Computed values

ZrTaReMoS<sub>8</sub> (Pmm2); DFT (PBEsol); density of states within about 0.4 eV of the Fermi level 0.385 states/eV per atom